Relaxed structures from a DFT study of these cases:
- an O vacancy with added 2 H near the interface of amorphous Al2O3 on ZnO(11-20)
- an O vacancy near the interface of amorphous Al2O3 on ZnO(11-20)

They can include metastable forms and reference structures, such as a clean host or a free molecule. Learned potentials proposed many of the starting structures, and made any amorphous part.

A periodic cell (Al50H2O138Zn64, charge +1, net moment 1 μB), relaxed in r2SCAN:
254
Lattice="11.2082 0 0 0 10.4233 0 0 0 24.4161" pbc="T T T"
Zn 7.525 2.717 0.271
O 3.917 7.179 0.516
O 9.673 1.766 0.581
O 7.543 4.648 0.645
Zn 3.81 5.184 0.632
O 7.561 10.084 0.601
Zn 9.553 10.23 0.602
Zn 1.874 2.644 0.823
O 1.859 4.625 0.753
O 9.465 7.295 0.849
Zn 1.972 7.926 0.783
Zn 7.637 7.97 0.846
O 1.98 9.836 0.763
O 3.784 2.098 0.863
Zn 3.721 0.093 0.973
Zn 9.296 5.272 0.965
O 6.727 2.107 2.166
Zn 6.637 5.214 2.228
Zn 6.724 0.152 2.318
Zn 10.344 2.531 2.265
O 4.729 4.66 2.278
O 6.669 7.208 2.341
Zn 4.817 7.815 2.263
O 4.877 9.806 2.339
O 10.38 9.783 2.337
Zn 1.032 10.402 2.343
O 1.032 1.965 2.386
Zn 4.885 2.699 2.418
O 10.405 4.526 2.364
O 1.118 7.19 2.428
Zn 10.478 7.83 2.443
Zn 1.029 5.239 2.475
Zn 7.613 2.627 3.848
O 3.902 1.962 3.946
O 9.469 1.962 3.926
O 7.58 4.596 3.889
O 3.899 7.202 3.896
Zn 7.619 7.806 3.943
O 7.612 9.791 3.888
Zn 2.023 2.566 3.988
O 2.02 4.545 3.997
Zn 3.868 5.226 3.954
Zn 9.454 5.165 3.997
O 9.479 7.146 3.989
Zn 2.041 7.835 4.027
O 2.027 9.805 3.968
Zn 3.902 10.403 3.971
Zn 9.479 10.411 3.963
O 6.705 1.953 5.493
Zn 10.426 2.554 5.541
Zn 6.682 5.17 5.525
O 6.683 7.147 5.543
Zn 4.827 7.783 5.537
Zn 6.704 10.399 5.524
O 1.087 1.936 5.602
Zn 4.835 2.574 5.568
O 10.426 4.532 5.584
O 4.811 4.553 5.552
Zn 1.084 5.16 5.619
O 1.095 7.14 5.614
Zn 10.437 7.77 5.582
O 10.428 9.748 5.567
O 4.841 9.758 5.571
Zn 1.086 10.384 5.59
Zn 7.652 2.544 7.106
O 7.633 4.52 7.137
Zn 7.639 7.759 7.111
O 7.641 9.733 7.141
O 3.907 1.917 7.181
O 9.514 1.906 7.181
Zn 2.036 2.541 7.21
O 2.029 4.516 7.228
Zn 9.505 5.137 7.209
Zn 3.889 5.152 7.177
O 3.912 7.13 7.168
O 9.5 7.12 7.205
Zn 2.049 7.755 7.212
O 2.035 9.732 7.201
Zn 3.899 10.364 7.177
Zn 9.512 10.353 7.198
Zn 6.684 5.113 8.73
Zn 10.532 7.738 8.741
Zn 6.701 10.374 8.729
O 6.735 1.919 8.766
Zn 4.858 2.535 8.771
Zn 10.466 2.505 8.776
O 4.816 4.514 8.82
O 10.443 4.48 8.831
O 6.691 7.098 8.763
Zn 4.828 7.753 8.775
O 4.845 9.726 8.811
O 10.451 9.709 8.834
Zn 1.108 10.361 8.805
O 1.134 1.914 8.871
Zn 1.106 5.1 8.852
O 1.155 7.084 8.86
Zn 7.867 7.766 10.079
Zn 7.703 2.539 10.332
O 7.699 9.663 10.316
O 3.965 1.893 10.413
O 9.562 1.856 10.443
O 7.619 4.527 10.364
Zn 3.883 5.122 10.415
O 9.603 7.041 10.368
O 3.927 7.11 10.43
O 2.008 9.702 10.432
Zn 3.872 10.337 10.386
Zn 2.096 2.514 10.47
O 2.014 4.508 10.516
Zn 9.521 5.045 10.458
Zn 2.055 7.736 10.452
Zn 9.577 10.3 10.486
Zn 6.792 10.181 11.937
O 6.756 1.778 11.98
Zn 10.633 2.38 11.985
Zn 4.868 2.499 12.033
Zn 6.79 5.166 12.02
Zn 10.408 7.594 12.048
Zn 4.878 7.664 12.029
O 4.899 9.686 12.031
O 10.454 4.34 12.104
O 4.868 4.513 12.107
Zn 1.097 10.24 12.117
O 1.3 1.788 12.175
Zn 1.095 5.082 12.183
H 6.414 6.908 12.152
O 1.15 7.139 12.235
O 10.396 9.597 12.201
O 8.975 6.441 13.057
O 7.886 4.084 13.183
O 2.552 9.409 13.228
O 7.854 9.319 13.349
O 9.255 1.518 13.429
O 3.737 1.62 13.417
Al 7.68 2.382 13.376
O 3.709 6.81 13.43
O 2.402 4.227 13.456
Al 4.016 10.318 13.506
Al 9.551 4.803 13.641
Al 3.979 5.043 13.591
Al 2.197 7.742 13.578
Al 2.154 2.411 13.781
Al 9.547 10.013 13.876
Al 8.229 7.708 13.981
O 0.526 2.892 14.365
O 0.078 5.601 14.368
O 11.075 0.257 14.605
O 9.807 8.279 14.642
O 6.64 1.877 14.736
O 5.311 9.817 14.682
Al 10.357 1.95 14.85
O 4.901 4.272 14.889
O 9.472 3.701 15.106
O 1.27 8.12 15.108
Al 1.252 4.4 15.238
Al 11.015 7.12 15.198
H 5.138 8.945 15.153
Al 6.824 0.2 15.384
O 8.575 0.016 15.548
O 7.475 7.217 15.477
O 2.452 0.361 15.698
O 2.712 5.58 15.75
Al 0.989 9.874 15.706
O 2.49 2.997 15.753
Al 6.076 3.158 15.89
Al 3.728 4.174 16.285
O 4.922 7.765 16.294
O 6.853 4.76 16.405
O 10.187 1.827 16.632
Al 6.163 6.41 16.571
O 10.232 6.645 16.704
Al 10.059 3.584 16.771
Al 8.663 7.417 16.822
Al 3.128 1.522 16.862
O 4.61 2.711 16.937
O 0.394 4.434 16.859
Al 3.382 6.789 16.985
O 6.333 10.342 17.049
Al 9.487 0.18 17.11
O 11.133 9.742 17.205
O 7.194 2.486 17.256
O 4.614 5.473 17.454
Al 5.003 9.145 17.709
O 1.722 6.891 17.761
O 8.814 8.861 17.805
O 3.921 0.097 17.888
Al 7.459 4.103 17.904
O 7.274 6.887 17.946
Al 0.216 5.937 18.021
O 9.179 4.332 18.13
Al 6.974 1.089 18.286
O 2.124 1.638 18.422
O 3.907 7.887 18.448
O 8.666 0.739 18.647
O 2.809 4.204 18.805
Al 11.082 9.034 18.864
Al 4.533 4.519 19.024
Al 7.597 8.311 19.006
Al 1.331 3.089 19.12
Al 2.799 0.197 19.233
O 6.277 4.103 19.208
O 10.674 7.301 19.153
Al 2.376 7.704 19.201
O 6.119 9.245 19.226
O 1.625 9.279 19.321
O 10.882 2.396 19.432
O 0.382 4.752 19.392
Al 9.964 3.952 19.772
O 6.261 1.489 19.96
Al 9.679 1.268 20.118
O 10.381 9.954 20.205
O 8.615 2.79 20.281
O 2.179 6.659 20.509
Al 6.955 3.127 20.591
O 8.15 7.794 20.56
Al 5.663 10.329 20.573
Al 2.37 4.842 20.704
Al 9.781 6.974 20.692
O 3.868 10.352 20.699
O 4.223 4.776 20.758
O 1.841 3.077 20.86
O 9.459 5.24 20.913
O 6.858 4.423 21.804
O 11.033 7.645 21.783
O 6.639 9.685 21.884
O 1.354 0.216 22.038
O 10.101 1.18 21.978
Al 10.865 9.945 21.978
Al 5.276 5.119 22.129
Al 1.646 2.021 22.213
O 5.442 6.88 22.154
Al 1.59 7.104 22.183
Al 7.092 7.811 22.178
O 1.839 5.281 22.379
Al 3.091 10.142 22.401
Al 8.642 4.958 22.548
O 2.907 8.3 22.545
O 3.279 1.608 22.753
O 8.479 6.807 22.793
O 8.743 3.287 23.068
Al 10.095 2.29 23.368
Al 4.558 7.95 23.431
O 0.645 2.845 23.465
O 4.6 4.194 23.495
O 10.161 9.232 23.455
O 6.113 1.599 23.611
O 10.279 5.313 23.595
Al 10.226 7.372 23.581
O 4.501 9.832 23.588
Al 6.347 10.19 23.647
Al 4.546 2.42 23.694
Al 0.822 5.037 23.769
O 6.373 8.266 23.842
O 0.86 6.974 23.928

A periodic cell (Al50H2O138Zn64, charge +1, net moment 1 μB), relaxed in r2SCAN:
254
Lattice="11.2082 0 0 0 10.4233 0 0 0 24.4161" pbc="T T T"
Zn 7.531 2.703 0.266
O 3.917 7.167 0.515
O 9.652 1.755 0.581
O 7.544 4.635 0.64
Zn 3.804 5.173 0.638
O 7.557 10.077 0.601
Zn 9.546 10.22 0.601
Zn 1.86 2.631 0.808
O 1.853 4.621 0.761
Zn 1.976 7.919 0.787
Zn 7.634 7.964 0.85
O 1.977 9.826 0.759
O 3.774 2.087 0.86
O 9.461 7.29 0.852
Zn 3.717 0.084 0.963
Zn 9.293 5.268 0.967
O 6.718 2.094 2.161
Zn 6.633 5.198 2.22
Zn 6.718 0.14 2.314
Zn 10.334 2.52 2.257
O 4.727 4.646 2.279
O 6.667 7.191 2.339
Zn 4.817 7.8 2.254
O 4.875 9.79 2.323
O 10.376 9.77 2.333
Zn 1.025 10.393 2.333
O 1.02 1.954 2.375
Zn 4.878 2.686 2.409
O 10.399 4.514 2.364
O 1.113 7.176 2.424
Zn 10.475 7.819 2.444
Zn 1.022 5.227 2.48
Zn 7.602 2.61 3.841
O 3.892 1.944 3.933
O 9.455 1.944 3.911
O 7.574 4.579 3.883
Zn 3.862 5.209 3.949
O 3.892 7.182 3.881
Zn 7.614 7.788 3.942
O 7.607 9.771 3.881
Zn 3.893 10.387 3.942
Zn 2.016 2.55 3.966
O 2.016 4.528 3.996
Zn 9.445 5.15 3.993
O 9.473 7.128 3.986
Zn 2.037 7.819 4.021
O 2.02 9.787 3.955
Zn 9.47 10.394 3.955
O 6.692 1.927 5.483
Zn 10.412 2.537 5.521
O 4.805 4.528 5.543
Zn 6.674 5.149 5.517
O 6.681 7.125 5.545
Zn 4.825 7.758 5.517
O 4.84 9.731 5.527
Zn 6.701 10.373 5.519
O 1.07 1.913 5.569
Zn 4.827 2.552 5.553
O 10.419 4.512 5.578
Zn 1.074 5.143 5.612
O 1.085 7.12 5.602
Zn 10.428 7.749 5.58
O 10.417 9.726 5.558
Zn 1.071 10.362 5.57
Zn 7.632 2.516 7.098
O 7.625 4.492 7.125
O 3.9 7.095 7.136
Zn 7.636 7.732 7.117
O 7.638 9.704 7.133
Zn 3.881 10.339 7.11
O 3.887 1.891 7.163
O 9.493 1.882 7.151
Zn 2.021 2.523 7.162
O 2.018 4.495 7.224
Zn 3.881 5.121 7.167
Zn 9.493 5.113 7.201
O 9.496 7.094 7.201
Zn 2.042 7.728 7.197
O 2.019 9.705 7.182
Zn 9.503 10.332 7.188
O 6.712 1.868 8.747
Zn 10.435 2.492 8.742
Zn 6.683 5.091 8.718
Zn 4.832 7.706 8.736
Zn 10.507 7.716 8.746
O 4.851 9.679 8.706
Zn 6.711 10.322 8.738
O 1.101 1.877 8.803
Zn 4.852 2.492 8.75
O 4.82 4.462 8.796
O 10.43 4.465 8.828
Zn 1.088 5.094 8.839
O 1.137 7.073 8.847
O 6.704 7.074 8.778
O 10.428 9.687 8.832
Zn 1.079 10.323 8.781
Zn 7.839 7.763 10.137
Zn 3.861 10.334 10.227
Zn 2.087 2.521 10.338
Zn 7.646 2.483 10.326
O 7.626 4.468 10.33
O 3.913 6.987 10.345
O 9.503 1.822 10.38
O 3.954 1.868 10.424
Zn 3.874 5.011 10.401
O 9.597 7.043 10.392
Zn 2.088 7.702 10.416
O 2.028 9.672 10.401
O 7.658 9.66 10.365
O 1.984 4.496 10.515
Zn 9.511 5.046 10.456
Zn 9.544 10.266 10.489
O 4.961 9.383 11.685
Zn 10.528 2.394 11.897
Zn 4.985 7.381 11.904
O 6.74 1.747 12.027
O 1.201 1.805 12.006
Zn 6.782 5.075 11.982
H 6.545 6.816 12.019
Zn 4.845 2.402 12.101
O 4.867 4.448 12.124
O 10.491 4.351 12.091
Zn 10.437 7.631 12.054
Zn 1.175 10.225 12.083
Zn 6.744 10.152 12.061
Zn 1.097 5.181 12.187
O 10.47 9.634 12.18
O 1.219 7.225 12.25
H 4.286 9.503 12.387
O 7.949 4.088 13.136
O 9.044 6.451 13.082
O 2.764 9.484 13.238
O 7.959 9.267 13.278
O 9.3 1.534 13.408
Al 7.712 2.399 13.386
Al 2.023 2.531 13.43
O 2.407 4.275 13.425
O 3.782 6.788 13.375
O 3.574 1.716 13.467
Al 9.599 4.819 13.632
Al 4.003 5.028 13.623
Al 2.331 7.8 13.566
Al 9.593 10.027 13.857
Al 8.321 7.719 14.015
Al 3.697 0.167 14.303
O 0.607 2.885 14.386
O 0.152 5.599 14.367
O 5.345 10.134 14.484
O 11.139 0.29 14.595
O 9.922 8.309 14.604
O 6.757 1.988 14.794
Al 10.396 1.979 14.835
O 4.915 4.26 14.92
O 9.524 3.712 15.083
O 1.363 8.173 15.086
Al 11.108 7.133 15.177
Al 6.77 0.242 15.348
Al 1.304 4.38 15.313
O 8.564 0 15.508
O 7.571 7.236 15.508
O 2.565 0.341 15.708
O 2.768 5.606 15.728
Al 0.999 9.885 15.72
Al 6.128 3.202 15.928
O 2.452 3.069 16.04
Al 3.769 4.2 16.343
O 6.871 4.811 16.429
O 4.964 7.736 16.356
O 10.182 1.834 16.608
Al 6.223 6.47 16.577
O 10.311 6.693 16.687
Al 10.038 3.591 16.778
O 0.361 4.453 16.873
Al 8.733 7.411 16.864
Al 3.155 1.62 16.974
O 4.675 2.715 16.968
Al 3.436 6.803 17.006
O 6.343 10.394 17.043
Al 9.469 0.193 17.079
O 11.156 9.774 17.19
O 7.242 2.557 17.307
O 4.608 5.458 17.517
Al 5.023 9.162 17.658
O 1.749 6.864 17.76
O 8.878 8.871 17.83
O 3.928 0.118 17.89
Al 7.462 4.179 17.951
Al 0.234 5.929 18.029
O 7.342 6.886 17.974
O 9.192 4.38 18.142
Al 6.982 1.131 18.279
O 2.119 1.609 18.486
O 3.89 7.945 18.459
O 8.671 0.747 18.631
Al 11.052 9.032 18.847
O 2.813 4.181 18.877
Al 7.624 8.334 19.016
Al 4.534 4.524 19.079
Al 2.806 0.15 19.246
Al 1.329 3.081 19.153
O 10.675 7.291 19.151
Al 2.367 7.694 19.202
O 6.136 9.248 19.203
O 6.282 4.133 19.254
O 1.6 9.263 19.314
O 10.873 2.4 19.412
O 0.392 4.753 19.413
Al 9.971 3.959 19.779
O 6.266 1.493 19.966
Al 9.68 1.269 20.109
O 10.37 9.952 20.198
O 8.622 2.794 20.283
O 2.183 6.652 20.515
Al 6.964 3.125 20.61
O 8.165 7.804 20.571
Al 5.673 10.32 20.557
Al 2.365 4.83 20.726
Al 9.788 6.971 20.695
O 3.879 10.326 20.702
O 4.22 4.766 20.808
O 1.805 3.072 20.898
O 9.459 5.241 20.922
O 6.868 4.414 21.833
O 11.037 7.653 21.783
O 6.637 9.678 21.88
O 1.358 0.19 22.037
O 10.114 1.176 21.971
Al 10.864 9.93 21.969
Al 1.639 1.992 22.229
Al 5.287 5.111 22.159
O 5.451 6.872 22.161
Al 1.592 7.104 22.183
Al 7.097 7.808 22.18
O 1.836 5.284 22.396
Al 3.099 10.128 22.4
Al 8.644 4.952 22.557
O 2.913 8.289 22.551
O 3.282 1.591 22.751
O 8.482 6.803 22.8
O 8.756 3.279 23.066
Al 10.099 2.273 23.37
Al 4.562 7.941 23.431
O 0.648 2.802 23.493
O 4.606 4.183 23.518
O 10.15 9.23 23.451
O 6.113 1.591 23.61
O 10.281 5.309 23.604
Al 10.218 7.374 23.583
O 4.504 9.823 23.59
Al 6.347 10.183 23.644
Al 4.544 2.408 23.695
Al 0.822 5.062 23.787
O 6.375 8.261 23.844
O 0.853 6.983 23.932

A periodic cell (Al50H2O138Zn64, charge +1, net moment 1 μB), relaxed in r2SCAN:
254
Lattice="11.2082 0 0 0 10.4233 0 0 0 24.4161" pbc="T T T"
Zn 7.517 2.715 0.263
O 3.909 7.178 0.522
O 9.669 1.76 0.581
O 7.54 4.645 0.645
Zn 3.802 5.182 0.631
O 7.555 10.084 0.593
Zn 9.547 10.225 0.599
Zn 1.86 2.639 0.813
O 1.85 4.626 0.757
Zn 1.963 7.925 0.786
Zn 7.631 7.971 0.845
O 1.97 9.833 0.774
O 3.772 2.096 0.86
O 9.461 7.298 0.858
Zn 3.712 0.091 0.961
Zn 9.29 5.274 0.968
O 6.722 2.11 2.163
Zn 6.631 5.219 2.222
Zn 6.718 0.155 2.306
Zn 10.338 2.533 2.258
O 4.725 4.664 2.278
O 6.666 7.212 2.346
Zn 4.812 7.819 2.259
O 4.872 9.81 2.33
O 10.373 9.785 2.339
Zn 1.023 10.407 2.346
O 1.025 1.971 2.389
Zn 4.879 2.702 2.405
O 10.4 4.529 2.368
O 1.111 7.192 2.438
Zn 1.025 5.242 2.476
Zn 10.47 7.833 2.453
Zn 7.61 2.637 3.838
O 3.899 1.971 3.939
O 9.464 1.97 3.923
O 7.577 4.607 3.887
Zn 3.866 5.237 3.95
O 3.895 7.211 3.899
Zn 7.613 7.816 3.947
O 7.607 9.799 3.881
Zn 2.021 2.575 3.981
O 2.019 4.554 4
Zn 9.45 5.177 3.993
O 9.476 7.157 4.012
Zn 2.035 7.842 4.034
O 2.022 9.811 3.97
Zn 3.896 10.412 3.955
Zn 9.473 10.418 3.96
O 6.705 1.969 5.489
Zn 10.427 2.567 5.528
O 4.813 4.569 5.548
Zn 6.681 5.188 5.52
Zn 4.823 7.797 5.536
Zn 6.7 10.415 5.513
O 1.087 1.951 5.6
Zn 4.836 2.59 5.554
O 10.429 4.546 5.58
Zn 1.087 5.174 5.618
O 1.092 7.153 5.631
O 6.683 7.164 5.558
Zn 10.434 7.782 5.605
O 4.839 9.77 5.552
O 10.426 9.758 5.566
Zn 1.082 10.398 5.586
Zn 7.658 2.563 7.097
O 7.638 4.54 7.131
Zn 7.643 7.787 7.122
O 7.648 9.757 7.124
Zn 3.892 10.383 7.15
O 3.907 1.936 7.166
O 9.521 1.923 7.176
Zn 2.039 2.56 7.203
O 2.036 4.538 7.23
Zn 3.898 5.173 7.173
Zn 9.503 5.157 7.191
O 3.903 7.15 7.172
Zn 2.038 7.774 7.23
O 2.027 9.748 7.2
Zn 9.517 10.369 7.194
O 9.505 7.14 7.254
Zn 4.869 2.562 8.746
Zn 6.701 5.144 8.728
Zn 6.707 10.401 8.713
O 6.742 1.946 8.754
Zn 10.482 2.543 8.751
O 4.835 4.539 8.809
O 10.465 4.527 8.811
O 6.734 7.126 8.785
Zn 10.493 7.742 8.805
Zn 4.863 7.77 8.758
O 4.86 9.739 8.754
O 10.447 9.71 8.84
Zn 1.105 10.38 8.806
O 1.139 1.935 8.867
Zn 1.133 5.135 8.854
O 1.126 7.122 8.901
Zn 7.824 7.827 10.167
Zn 7.681 2.547 10.344
O 7.698 9.731 10.302
Zn 3.911 10.371 10.334
O 3.98 1.928 10.385
O 9.568 1.946 10.427
O 7.639 4.541 10.352
Zn 9.548 4.991 10.436
Zn 3.907 5.127 10.418
O 3.977 7.104 10.404
Zn 2.154 7.765 10.425
O 2.047 9.722 10.403
Zn 9.548 10.403 10.439
Zn 2.119 2.56 10.452
O 2.025 4.549 10.518
O 9.557 7.053 10.633
Zn 10.764 7.943 11.866
O 4.899 9.675 11.915
O 6.758 1.776 11.991
Zn 10.653 2.392 11.986
Zn 4.867 2.488 12.038
Zn 6.77 5.101 12.019
H 6.452 6.899 11.981
Zn 4.93 7.681 12.016
Zn 6.773 10.178 11.991
O 10.465 4.38 12.11
O 4.872 4.505 12.112
O 10.538 9.822 12.102
Zn 1.282 10.35 12.12
O 1.332 1.875 12.162
Zn 1.117 5.108 12.204
H 8.992 6.545 12.185
O 1.275 7.169 12.256
O 7.938 4.035 13.14
O 8.758 6.347 13.123
O 8.041 9.256 13.127
O 2.644 9.454 13.246
O 9.288 1.519 13.421
O 3.741 1.625 13.393
Al 7.696 2.356 13.388
O 3.786 6.817 13.421
O 2.414 4.251 13.469
Al 4.163 10.326 13.502
Al 4 5.054 13.608
Al 2.318 7.794 13.612
Al 9.582 4.719 13.682
Al 2.187 2.429 13.802
Al 9.616 10.034 13.781
Al 8.269 7.798 14.036
O 0.537 2.894 14.372
O 0.053 5.58 14.354
O 9.966 8.236 14.372
O 5.532 9.945 14.459
O 11.099 0.252 14.602
O 6.742 1.955 14.804
Al 10.382 1.931 14.857
O 4.924 4.285 14.9
O 9.475 3.673 15.138
O 1.34 8.125 15.115
Al 11.082 7.129 15.155
Al 1.263 4.397 15.254
Al 6.793 0.222 15.38
O 7.592 7.236 15.527
O 8.565 10.317 15.48
O 2.432 0.401 15.72
O 2.721 5.591 15.749
Al 1.007 9.877 15.715
O 2.509 3.014 15.751
Al 6.11 3.187 15.922
Al 3.749 4.187 16.29
O 4.96 7.717 16.35
O 6.875 4.795 16.41
O 10.152 1.779 16.622
Al 6.192 6.436 16.579
O 10.297 6.686 16.666
Al 10.049 3.537 16.808
Al 3.15 1.529 16.872
O 4.625 2.723 16.949
O 0.382 4.41 16.865
Al 8.706 7.342 16.923
Al 3.42 6.794 17.004
Al 9.448 0.122 17.074
O 6.345 10.392 17.062
O 11.109 9.705 17.181
O 7.217 2.549 17.311
O 4.605 5.445 17.485
Al 5.011 9.148 17.633
O 1.737 6.864 17.77
O 8.81 8.832 17.833
O 3.931 0.101 17.872
Al 7.458 4.176 17.94
Al 0.236 5.919 18.019
O 7.312 6.82 18.001
O 9.193 4.37 18.139
Al 6.981 1.125 18.289
O 2.13 1.629 18.429
O 3.889 7.926 18.449
O 8.666 0.723 18.629
O 2.794 4.187 18.831
Al 11.063 9.021 18.851
Al 4.52 4.5 19.043
Al 7.579 8.298 19.027
Al 1.331 3.072 19.126
O 10.652 7.281 19.14
Al 2.802 0.171 19.21
O 6.271 4.121 19.241
Al 2.37 7.702 19.2
O 6.104 9.221 19.207
O 1.603 9.273 19.307
O 10.867 2.399 19.392
O 0.388 4.751 19.41
Al 9.966 3.956 19.78
O 6.261 1.483 19.968
Al 9.677 1.261 20.093
O 10.373 9.945 20.198
O 8.616 2.787 20.275
O 2.172 6.66 20.512
Al 5.655 10.31 20.548
Al 6.955 3.12 20.6
O 8.146 7.787 20.578
Al 2.343 4.835 20.7
Al 9.777 6.965 20.69
O 3.86 10.338 20.689
O 4.201 4.761 20.776
O 1.806 3.066 20.872
O 9.45 5.235 20.925
O 6.852 4.411 21.822
O 11.024 7.638 21.782
O 6.619 9.673 21.876
O 1.349 0.199 22.043
O 10.109 1.185 21.963
Al 10.857 9.94 21.969
Al 5.265 5.109 22.133
Al 1.635 2.003 22.218
O 5.435 6.869 22.162
Al 1.582 7.101 22.181
Al 7.082 7.803 22.185
O 1.821 5.278 22.38
Al 3.09 10.133 22.387
O 2.901 8.292 22.549
Al 8.629 4.952 22.558
O 3.274 1.598 22.747
O 8.465 6.799 22.812
O 8.741 3.278 23.07
Al 10.094 2.281 23.365
Al 4.549 7.945 23.431
O 10.148 9.231 23.448
O 0.643 2.825 23.479
O 4.592 4.189 23.505
O 6.104 1.595 23.612
O 10.272 5.308 23.604
Al 10.214 7.371 23.582
O 4.492 9.828 23.586
Al 6.337 10.186 23.638
Al 4.536 2.415 23.689
Al 0.815 5.046 23.776
O 6.362 8.264 23.847
O 0.85 6.977 23.931
